Relaxed structures from a DFT study of Te on Sb's site at the Ga core of the 90° Shockley partial in GaSb (F-43m)

They can include metastable forms and reference structures, such as a clean host or a free molecule. Learned potentials proposed many of the starting structures, and made any amorphous part.

The defect in the dipole's cell (Ga288Sb287Te, charge -1, net moment 2 μB), relaxed in r2SCAN:
576
Lattice="21.2393 -21.3152 0.0118 23.7565 21.3152 -0.032 0 0 17.3492" pbc="T T T"
Sb 22.119 -18.21 0.024
Ga 24.59 -17.308 0.019
Sb 24.481 -14.653 0.014
Sb 16.967 -14.648 0.016
Ga 19.474 -13.757 0.019
Ga 26.942 -13.713 0.003
Sb 11.878 -11.108 0.022
Sb 19.439 -11.093 0.014
Sb 26.913 -11.075 0.003
Ga 21.946 -10.209 0.011
Sb 29.418 -7.565 -0.006
Sb 21.979 -7.55 0.012
Ga 16.979 -6.655 0.004
Ga 24.486 -6.656 0.007
Ga 31.909 -6.707 0.009
Ga 9.302 -6.63 0.018
Sb 31.94 -4.07 -0.002
Sb 9.209 -3.962 0.022
Sb 17.104 -3.992 -0.002
Sb 24.605 -3.998 0.01
Ga 4.148 -3.109 0.022
Ga 19.656 -3.113 0.007
Ga 27.115 -3.097 0
Sb 20.011 -0.466 0.008
Sb 41.367 -0.467 -0.017
Ga 22.528 0.452 0
Sb 38.341 3.043 0.006
Sb 8.253 3.095 0.002
Sb 22.856 3.1 0.004
Ga 33.068 3.887 0.035
Ga 25.387 4.003 0.005
Ga 40.831 4.004 -0.003
Ga 18.003 4.061 0.009
Sb 33.094 6.587 0.005
Sb 18.066 6.691 0.002
Sb 25.502 6.662 0.002
Ga 28.028 7.54 0.005
Ga 35.624 7.508 -0.006
Ga 20.554 7.57 -0.001
Sb 20.572 10.215 -0.002
Sb 28.063 10.205 -0.001
Ga 15.615 11.048 0.008
Ga 23.063 11.108 -0.007
Ga 30.582 11.089 0.008
Sb 15.586 13.678 0.035
Sb 23.022 13.761 -0.01
Sb 30.554 13.761 -0.005
Ga 18.049 14.595 -0.02
Ga 25.515 14.652 -0.01
Sb 25.41 17.309 -0.014
Ga 20.399 18.186 -0.016
Ga 34.434 -3.275 0.113
Sb 3.785 -0.452 0.112
Ga 1.248 0.448 0.054
Ga 8.586 0.415 0.089
Ga 15.006 0.674 0.33
Sb 34.904 -0.697 0.494
Ga 12.717 0.561 1.306
Sb 13.227 -3.869 2.004
Sb 37.514 -0.611 1.998
Te 11.868 3.167 2.035
Sb 30.623 -11.083 2.143
Ga 13.169 -6.562 2.097
Ga 15.857 -3.06 2.146
Sb 31.071 -0.481 2.13
Ga 26.263 0.453 2.14
Ga 7.015 4.071 2.128
Ga 14.357 4.162 2.144
Ga 9.396 7.61 2.095
Sb 21.651 17.285 2.15
Sb 18.382 -18.202 2.188
Ga 20.868 -17.299 2.191
Sb 20.747 -14.645 2.184
Sb 28.177 -14.611 2.159
Ga 15.649 -13.806 2.185
Ga 23.236 -13.755 2.18
Sb 15.647 -11.115 2.175
Sb 23.197 -11.1 2.176
Ga 33.124 -10.271 2.158
Ga 10.62 -10.173 2.193
Ga 18.169 -10.215 2.185
Ga 25.684 -10.197 2.176
Sb 33.111 -7.651 2.161
Sb 10.631 -7.473 2.182
Sb 18.208 -7.541 2.191
Sb 25.713 -7.547 2.174
Ga 35.592 -6.812 2.236
Ga 20.735 -6.662 2.183
Ga 28.208 -6.662 2.163
Sb 5.453 -3.976 2.199
Sb 20.862 -4 2.191
Sb 28.307 -4.01 2.167
Ga 38.001 -3.205 2.152
Ga 23.39 -3.097 2.178
Ga 30.807 -3.138 2.178
Ga 7.959 -3.034 2.236
Sb 23.711 -0.447 2.18
Ga 18.911 0.442 2.208
Ga 42.522 0.46 2.158
Sb 34.286 2.993 2.246
Sb 4.59 3.098 2.179
Sb 19.151 3.097 2.176
Sb 26.636 3.1 2.165
Ga 36.934 3.84 2.166
Ga 21.651 4.002 2.175
Ga 29.214 3.956 2.171
Sb 29.295 6.634 2.167
Sb 36.881 6.554 2.157
Sb 21.764 6.658 2.168
Sb 14.335 6.77 2.17
Ga 31.843 7.491 2.192
Ga 16.848 7.558 2.173
Ga 24.267 7.559 2.169
Sb 16.85 10.189 2.178
Sb 24.304 10.218 2.166
Sb 31.867 10.19 2.173
Ga 19.328 11.091 2.166
Ga 26.811 11.111 2.166
Sb 19.285 13.737 2.161
Sb 26.786 13.774 2.163
Ga 21.761 14.635 2.158
Ga 29.294 14.674 2.168
Ga 24.119 18.19 2.151
Sb 23.785 20.85 2.168
Sb 35.578 -4.194 2.287
Sb 16.42 -0.444 2.252
Ga 5.083 0.454 2.264
Sb 7.671 -0.369 2.427
Ga 33.563 0.414 2.454
Sb 12.663 -0.377 3.877
Ga 12.069 -2.985 4.22
Ga 38.719 0.431 4.205
Sb 16.968 -14.659 4.348
Sb 24.475 -14.655 4.35
Ga 26.948 -13.756 4.346
Sb 19.444 -11.104 4.347
Sb 26.904 -11.113 4.34
Ga 14.388 -10.169 4.332
Ga 21.95 -10.216 4.345
Ga 29.384 -10.237 4.322
Sb 21.987 -7.557 4.344
Sb 29.382 -7.607 4.332
Sb 14.406 -7.473 4.306
Ga 31.879 -6.816 4.328
Ga 24.489 -6.654 4.341
Sb 31.891 -4.202 4.327
Sb 39.208 -4.053 4.342
Sb 24.611 -4 4.34
Ga 27.119 -3.102 4.336
Sb 27.41 -0.453 4.334
Sb 41.284 -0.465 4.287
Ga 29.929 0.402 4.332
Ga 1.243 0.453 4.346
Sb 15.432 3.084 4.299
Sb 22.867 3.102 4.341
Sb 38.32 3.077 4.326
Sb 8.193 3.216 4.322
Ga 17.925 3.986 4.332
Ga 25.399 4.002 4.334
Ga 40.832 3.994 4.317
Ga 10.615 4.19 4.344
Sb 18.037 6.637 4.34
Sb 25.516 6.667 4.332
Sb 10.653 6.796 4.256
Ga 20.528 7.537 4.335
Ga 35.625 7.494 4.334
Ga 28.042 7.558 4.329
Sb 13.122 10.239 4.338
Sb 20.558 10.188 4.331
Sb 28.088 10.231 4.329
Ga 23.047 11.093 4.334
Ga 30.612 11.135 4.333
Sb 23.009 13.748 4.329
Sb 30.619 13.826 4.328
Ga 18.052 14.618 4.335
Ga 25.499 14.639 4.328
Sb 25.385 17.294 4.323
Ga 20.411 18.198 4.316
Sb 22.123 -18.208 4.359
Ga 24.595 -17.304 4.36
Ga 19.475 -13.765 4.35
Sb 11.878 -11.117 4.355
Ga 16.952 -6.616 4.357
Ga 9.386 -6.51 4.36
Sb 17.042 -3.943 4.37
Sb 9.408 -3.796 4.363
Ga 34.332 -3.299 4.444
Ga 4.112 -3.121 4.356
Ga 19.616 -3.092 4.356
Sb 3.755 -0.461 4.363
Sb 19.974 -0.445 4.436
Ga 15.152 0.409 4.396
Ga 22.518 0.452 4.376
Sb 30.436 3.042 4.364
Ga 33.058 3.874 4.431
Sb 33.091 6.576 4.388
Ga 13.139 7.623 4.351
Ga 15.626 11.047 4.355
Sb 15.603 13.668 4.377
Ga 8.784 0.65 4.695
Sb 33.902 -0.71 4.847
Ga 11.059 0.648 5.702
Sb 31.28 -0.618 6.354
Sb 37.706 -0.485 6.443
Sb 11.835 3.127 6.391
Sb 18.358 -18.21 6.526
Ga 20.851 -17.312 6.527
Sb 20.736 -14.654 6.524
Sb 28.183 -14.61 6.525
Ga 15.696 -13.755 6.515
Ga 23.229 -13.765 6.522
Sb 15.67 -11.081 6.498
Sb 23.188 -11.109 6.517
Sb 30.629 -11.088 6.49
Ga 10.621 -10.179 6.523
Ga 18.189 -10.203 6.513
Ga 25.676 -10.209 6.508
Ga 33.118 -10.236 6.518
Sb 25.701 -7.56 6.512
Sb 33.108 -7.615 6.519
Sb 10.631 -7.48 6.525
Sb 18.226 -7.54 6.508
Ga 20.749 -6.661 6.511
Ga 28.195 -6.686 6.504
Ga 13.163 -6.558 6.493
Sb 5.428 -4.009 6.512
Sb 20.875 -4.004 6.508
Sb 28.275 -4.043 6.509
Sb 13.211 -3.862 6.48
Ga 30.761 -3.197 6.472
Ga 7.92 -3.055 6.511
Ga 23.403 -3.102 6.509
Ga 37.961 -3.148 6.496
Sb 23.74 -0.454 6.523
Ga 26.25 0.466 6.509
Ga 42.51 0.45 6.465
Sb 4.595 3.113 6.515
Sb 19.118 3.088 6.509
Sb 26.62 3.112 6.51
Ga 14.312 4.023 6.478
Ga 21.634 3.987 6.502
Ga 29.179 3.994 6.503
Ga 37.03 3.97 6.523
Ga 7.039 4.071 6.532
Sb 21.756 6.648 6.504
Sb 36.945 6.643 6.503
Sb 14.335 6.666 6.492
Sb 29.281 6.661 6.506
Ga 16.826 7.532 6.509
Ga 24.263 7.544 6.501
Ga 31.821 7.531 6.527
Ga 9.414 7.596 6.462
Sb 16.847 10.17 6.52
Sb 24.3 10.204 6.499
Sb 31.858 10.215 6.509
Ga 19.327 11.073 6.5
Ga 26.807 11.093 6.498
Sb 19.293 13.718 6.493
Sb 26.774 13.754 6.494
Ga 21.762 14.644 6.497
Ga 29.28 14.646 6.491
Sb 21.657 17.299 6.491
Ga 24.128 18.203 6.494
Sb 23.818 20.866 6.495
Ga 35.599 -6.791 6.551
Sb 35.566 -4.169 6.586
Ga 15.805 -3.013 6.561
Sb 7.333 -0.438 6.619
Ga 18.666 0.447 6.592
Ga 4.854 0.45 6.566
Sb 34.51 3.038 6.591
Sb 16.064 -0.352 6.748
Ga 35.23 0.452 6.788
Sb 11.069 -0.416 8.207
Ga 30.065 0.424 8.548
Sb 14.439 -7.52 8.64
Sb 39.199 -4.08 8.649
Ga 11.707 -3.013 8.553
Sb 27.49 -0.457 8.638
Ga 38.859 0.398 8.637
Sb 30.458 3.071 8.648
Ga 10.679 4.095 8.572
Sb 10.649 6.719 8.614
Sb 22.121 -18.21 8.697
Ga 24.593 -17.309 8.694
Sb 24.484 -14.653 8.689
Sb 16.967 -14.648 8.691
Ga 19.475 -13.757 8.694
Ga 26.946 -13.717 8.684
Sb 11.877 -11.107 8.697
Sb 19.439 -11.093 8.689
Sb 26.914 -11.077 8.678
Ga 14.399 -10.201 8.67
Ga 21.947 -10.209 8.686
Ga 29.402 -10.203 8.66
Sb 29.418 -7.564 8.672
Sb 21.979 -7.55 8.687
Ga 16.977 -6.652 8.679
Ga 24.486 -6.656 8.683
Ga 31.909 -6.706 8.685
Ga 9.301 -6.628 8.693
Sb 31.94 -4.069 8.673
Sb 9.209 -3.961 8.697
Sb 17.1 -3.99 8.674
Sb 24.605 -3.998 8.685
Ga 4.149 -3.107 8.697
Ga 19.652 -3.111 8.681
Ga 27.115 -3.097 8.675
Sb 20.006 -0.463 8.683
Sb 41.368 -0.467 8.658
Ga 1.25 0.449 8.728
Ga 22.524 0.452 8.673
Sb 38.342 3.044 8.681
Sb 8.267 3.106 8.666
Sb 22.852 3.101 8.676
Sb 15.519 3.232 8.682
Ga 33.067 3.886 8.71
Ga 25.383 4.002 8.677
Ga 40.832 4.004 8.673
Ga 17.998 4.059 8.679
Sb 33.093 6.586 8.68
Sb 18.069 6.689 8.679
Sb 25.501 6.661 8.676
Ga 28.027 7.54 8.679
Ga 35.623 7.508 8.669
Ga 13.13 7.571 8.655
Ga 20.554 7.571 8.673
Sb 13.125 10.194 8.655
Sb 20.574 10.216 8.673
Sb 28.062 10.205 8.674
Ga 15.614 11.05 8.685
Ga 23.063 11.109 8.668
Ga 30.581 11.089 8.682
Sb 15.586 13.679 8.71
Sb 23.023 13.762 8.665
Sb 30.553 13.76 8.67
Ga 18.05 14.596 8.655
Ga 25.515 14.654 8.665
Sb 25.411 17.31 8.66
Ga 20.4 18.187 8.659
Ga 34.434 -3.274 8.788
Sb 3.787 -0.45 8.787
Ga 8.599 0.427 8.757
Ga 14.941 0.674 9.021
Sb 34.904 -0.696 9.17
Ga 12.655 0.662 10.017
Sb 13.224 -3.867 10.678
Sb 37.514 -0.611 10.673
Sb 11.878 3.153 10.706
Sb 28.187 -14.619 10.833
Sb 15.646 -11.113 10.849
Sb 30.626 -11.093 10.821
Ga 33.124 -10.272 10.833
Sb 33.111 -7.652 10.836
Sb 25.714 -7.549 10.849
Ga 28.208 -6.664 10.841
Ga 13.168 -6.557 10.771
Sb 28.307 -4.011 10.842
Ga 38.001 -3.205 10.827
Ga 15.851 -3.051 10.82
Sb 31.069 -0.481 10.803
Ga 26.259 0.454 10.814
Ga 42.524 0.461 10.834
Sb 19.15 3.099 10.848
Sb 26.632 3.1 10.839
Ga 36.934 3.84 10.841
Ga 21.647 4.002 10.849
Ga 29.211 3.956 10.845
Ga 7.025 4.059 10.802
Ga 14.286 4.154 10.81
Sb 29.294 6.634 10.842
Sb 36.881 6.555 10.832
Sb 21.764 6.658 10.842
Sb 14.355 6.761 10.843
Ga 9.412 7.597 10.777
Ga 16.851 7.568 10.847
Ga 24.266 7.559 10.844
Sb 24.305 10.219 10.84
Sb 31.866 10.19 10.847
Ga 19.332 11.097 10.841
Ga 26.811 11.112 10.84
Sb 19.288 13.742 10.836
Sb 26.787 13.775 10.837
Ga 21.764 14.638 10.833
Ga 29.295 14.676 10.842
Sb 21.653 17.288 10.824
Ga 24.121 18.192 10.826
Sb 23.788 20.851 10.843
Sb 18.385 -18.201 10.863
Ga 20.872 -17.299 10.866
Sb 20.748 -14.645 10.858
Ga 15.649 -13.805 10.859
Ga 23.238 -13.756 10.855
Sb 23.198 -11.101 10.851
Ga 10.62 -10.172 10.868
Ga 18.169 -10.214 10.86
Ga 25.686 -10.199 10.851
Sb 10.631 -7.472 10.856
Sb 18.207 -7.54 10.865
Ga 35.591 -6.811 10.912
Ga 20.734 -6.661 10.858
Sb 5.456 -3.973 10.874
Sb 20.859 -3.998 10.865
Ga 23.388 -3.096 10.852
Ga 30.806 -3.139 10.852
Ga 7.961 -3.027 10.91
Sb 16.408 -0.435 10.918
Sb 23.708 -0.446 10.854
Ga 18.899 0.444 10.881
Ga 5.089 0.456 10.937
Sb 34.286 2.992 10.921
Sb 4.595 3.098 10.853
Ga 31.842 7.491 10.866
Sb 16.857 10.196 10.852
Sb 35.577 -4.194 10.962
Sb 7.678 -0.362 11.094
Ga 33.561 0.413 11.13
Sb 12.667 -0.388 12.545
Ga 12.072 -2.984 12.9
Ga 38.718 0.431 12.879
Sb 15.44 3.099 12.949
Ga 10.668 4.112 12.904
Sb 10.658 6.738 12.928
Sb 22.128 -18.207 13.035
Ga 24.601 -17.305 13.034
Sb 16.968 -14.658 13.022
Sb 24.478 -14.656 13.024
Ga 19.475 -13.765 13.024
Ga 26.953 -13.761 13.015
Sb 11.878 -11.117 13.029
Sb 19.443 -11.103 13.021
Sb 26.906 -11.117 13.015
Ga 14.387 -10.168 13.007
Ga 21.95 -10.216 13.019
Ga 29.388 -10.244 12.998
Sb 21.986 -7.557 13.018
Sb 29.384 -7.612 13.008
Sb 14.405 -7.471 12.98
Ga 31.879 -6.818 13.002
Ga 24.488 -6.654 13.015
Ga 16.951 -6.615 13.031
Ga 9.385 -6.508 13.034
Sb 31.89 -4.204 13.002
Sb 39.208 -4.054 13.016
Sb 24.61 -4 13.013
Sb 17.04 -3.942 13.041
Sb 9.41 -3.796 13.037
Ga 4.114 -3.12 13.03
Ga 19.614 -3.091 13.03
Ga 27.117 -3.102 13.01
Sb 3.759 -0.459 13.036
Sb 27.407 -0.453 13.007
Sb 41.284 -0.465 12.962
Ga 29.925 0.403 13.003
Ga 1.247 0.453 13.021
Ga 22.516 0.453 13.05
Sb 30.435 3.043 13.038
Sb 22.863 3.103 13.016
Sb 38.32 3.078 13
Sb 8.205 3.227 13.005
Ga 17.928 3.985 13.01
Ga 25.396 4.003 13.009
Ga 40.833 3.995 12.991
Sb 18.04 6.637 13.011
Sb 25.515 6.668 13.007
Ga 20.529 7.538 13.009
Ga 35.625 7.494 13.008
Ga 13.128 7.612 13.005
Ga 28.041 7.558 13.004
Sb 13.121 10.23 13.01
Sb 20.56 10.19 13.005
Sb 28.087 10.231 13.003
Ga 15.623 11.044 13.027
Ga 23.048 11.094 13.008
Ga 30.612 11.135 13.007
Sb 23.01 13.749 13.004
Sb 30.619 13.826 13.002
Ga 18.051 14.617 13.01
Ga 25.5 14.64 13.002
Sb 25.386 17.295 12.997
Ga 20.411 18.198 12.991
Ga 34.33 -3.299 13.12
Sb 19.973 -0.444 13.105
Ga 15.149 0.428 13.063
Ga 33.057 3.874 13.105
Sb 33.09 6.576 13.062
Sb 15.602 13.666 13.052
Ga 8.781 0.66 13.366
Sb 33.895 -0.71 13.526
Ga 11.063 0.639 14.358
Sb 31.273 -0.621 15.025
Sb 11.838 3.122 15.042
Ga 30.759 -3.201 15.146
Sb 37.704 -0.485 15.117
Ga 42.51 0.45 15.14
Ga 14.309 4.024 15.123
Ga 9.422 7.576 15.113
Sb 18.358 -18.21 15.2
Ga 20.852 -17.312 15.201
Sb 20.736 -14.654 15.198
Sb 28.184 -14.61 15.201
Ga 15.696 -13.754 15.189
Ga 23.229 -13.766 15.194
Sb 15.669 -11.081 15.171
Sb 23.188 -11.109 15.191
Sb 30.632 -11.103 15.164
Ga 10.621 -10.179 15.198
Ga 18.189 -10.203 15.187
Ga 25.676 -10.21 15.179
Ga 33.117 -10.239 15.187
Sb 25.7 -7.561 15.185
Sb 33.107 -7.618 15.193
Sb 10.63 -7.481 15.198
Sb 18.226 -7.54 15.181
Ga 35.598 -6.793 15.225
Ga 20.749 -6.661 15.185
Ga 28.194 -6.687 15.176
Ga 13.163 -6.562 15.17
Sb 5.428 -4.009 15.187
Sb 20.875 -4.004 15.181
Sb 28.273 -4.044 15.183
Sb 13.211 -3.868 15.158
Ga 7.921 -3.058 15.184
Ga 23.403 -3.102 15.183
Ga 37.96 -3.148 15.171
Ga 15.805 -3.02 15.236
Sb 23.74 -0.454 15.196
Ga 4.856 0.449 15.242
Ga 26.25 0.467 15.184
Sb 4.597 3.112 15.196
Sb 19.12 3.088 15.187
Sb 26.62 3.112 15.185
Ga 21.636 3.988 15.182
Ga 29.179 3.994 15.178
Ga 37.031 3.97 15.197
Ga 7.04 4.072 15.198
Sb 21.757 6.649 15.179
Sb 36.945 6.643 15.177
Sb 14.336 6.667 15.152
Sb 29.281 6.661 15.18
Ga 16.827 7.532 15.176
Ga 24.264 7.545 15.176
Ga 31.82 7.531 15.201
Sb 16.847 10.169 15.192
Sb 24.3 10.204 15.174
Sb 31.858 10.215 15.183
Ga 19.327 11.073 15.173
Ga 26.807 11.093 15.173
Sb 19.293 13.718 15.167
Sb 26.774 13.754 15.168
Ga 21.762 14.644 15.171
Ga 29.28 14.646 15.165
Sb 21.657 17.299 15.165
Ga 24.128 18.203 15.168
Sb 23.818 20.866 15.169
Sb 35.566 -4.171 15.261
Sb 7.335 -0.439 15.29
Ga 18.676 0.447 15.265
Sb 34.511 3.039 15.265
Sb 16.076 -0.359 15.403
Ga 35.227 0.453 15.463
Sb 11.053 -0.418 16.869
Ga 11.709 -3.019 17.231
Ga 30.068 0.424 17.224
Ga 10.642 4.112 17.167
Ga 14.4 -10.204 17.345
Ga 29.402 -10.203 17.326
Sb 14.441 -7.524 17.316
Sb 39.199 -4.081 17.323
Sb 27.492 -0.456 17.312
Ga 38.858 0.397 17.31
Sb 30.459 3.072 17.322
Sb 15.513 3.234 17.336
Sb 10.653 6.731 17.294
Ga 13.138 7.574 17.311
Sb 13.124 10.197 17.328
